First-principles data

formula; space group; method; distance to the next valence band [eV]
SrDy2Al2O7; I4/mmm; r2SCAN; 0.03